Computed values

r2SCAN run on cesium dihydrogen phosphite (P21/c), (11-1) face finished: E_surf = 0.2 J m-2
r2SCAN run on Ti2ZnAl (P4/mmm), (110) face finished: E_surf = 1.8 J m-2